When a thin (100)-oriented layer of CaAl2Te4 (~12 Å thick, indexed on the ordered crystal's axes) is calculated with HSE06 hybrid DFT, the calculated minimum vertical band gap is 2.367 eV. When a neutral V_{Si} center (site 4 of 5) in trigonal MoSi5C6 (space group P3m1) (48-atom cell, chemical potentials of the pure elements) is calculated with PET-MAD-S 1.6 (machine-learned potential), the ΔEf is 7.24 eV. We ran mBEEF on the (001) surface of Sc2BiO (space group P4/nmm) (8.3 Å film) (remark: doubtful: it includes the strain energy of another functional's geometry) and found that its surface energy γ is 0.54 J m-2. When orthorhombic K2PdS2 (space group Pbam) is calculated with GGA-PBEsol, the elastic Debye temperature θD is 249.6 K.